Computed values

formula  space group  case  theory  result
Ba2SrAg  P4mm  -  HSEsol+SOC  density of states within about 0.2 eV of the Fermi energy 0.858 states/eV per atom; avg. Fermi velocity vF 3.045 10⁵ m/s
Ta2Ti2CN3  No. 156  on the lattice of Ta2W2CN3  r2SCAN  density of states within about 0.2 eV of the Fermi energy 0.347 states/eV per atom; spin polarization around the Fermi energy 31.32 %; largest single-site spin moment (m_max) 0.587 Bohr magnetons
Zr2PdN  No. 160  -  r2SCAN  density of states within about 0.2 eV of the Fermi energy 0.679 states/eV per atom; avg. Fermi velocity vF 2.830 10⁵ m/s; ħω_p (directional average) 3.338 eV; ħω_p,ab 3.862 eV; ħω_p,c 1.899 eV; ρ0λ averaged over transport directions 16.17 10⁻¹⁶ Ω m²
W2AlSb3  No. 115  -  HSE06  density of states within about 0.2 eV of the Fermi energy 0.597 states/eV per atom
YSi2 (yttrium disilicide)  No. 191  +3.6% shear strain between [0001] and [1-100]  vdW-DF-cx  density of states within about 0.2 eV of the Fermi energy 0.574 states/eV per atom; avg. Fermi velocity vF 6.961 10⁵ m/s; elastic strain energy 3.509 meV atom⁻¹; shearing stress 1.764 GPa
TiMoS2Se2  P-6m2  -  PBEsol  density of states within about 0.2 eV of the Fermi energy 0.456 states/eV per atom
Si3C2  Cm  +1.6% biaxial strain in the (001) plane, other dimensions held  HSE06  density of states within about 0.2 eV of the Fermi energy 0.110 states/eV per atom; elastic strain energy 7.175 meV atom⁻¹; average in-plane stress (tensile positive) 5.916 GPa
BaRh3B2  No. 191  -1% biaxial strain in the (0001) plane  r2SCAN+SOC  density of states within about 0.2 eV of the Fermi energy 0.312 states/eV per atom; elastic strain energy 3.558 meV atom⁻¹; average in-plane stress (tensile positive) -4.084 GPa
Ti2PdCoZn2In2  No. 115  -  HSE06  density of states within about 0.2 eV of the Fermi energy 0.246 states/eV per atom
HfTaNbC2  No. 44  +2% biaxial strain in the (001) plane, other dimensions held  r2SCAN+SOC  density of states within about 0.2 eV of the Fermi energy 0.305 states/eV per atom
Hf4N  No. 65  -  r2SCAN+rVV10  density of states within about 0.2 eV of the Fermi energy 0.386 states/eV per atom
Ta2VCN2  Cm  -  LDA  density of states within about 0.2 eV of the Fermi energy 0.537 states/eV per atom
BaSrPd2P2  No. 164  -  r2SCAN  density of states within about 0.2 eV of the Fermi energy 0.597 states/eV per atom; ħω_p (directional average) 4.564 eV; ħω_p,ab 5.562 eV; ħω_p,c 0.787 eV; ρ0λ averaged over transport directions 18.31 10⁻¹⁶ Ω m²; ρ0λ within the basal plane 12.60 10⁻¹⁶ Ω m²
Ti2GaSn  No. 119  -  LDA  density of states within about 0.2 eV of the Fermi energy 0.641 states/eV per atom; avg. Fermi velocity vF 3.329 10⁵ m/s
inverse perovskite Sc3AlC  -  -  PBEsol  density of states within about 0.2 eV of the Fermi energy 0.233 states/eV per atom
HfTiAu2  No. 99  at 5 GPa  PBEsol  density of states within about 0.2 eV of the Fermi energy 0.499 states/eV per atom; avg. Fermi velocity vF 4.470 10⁵ m/s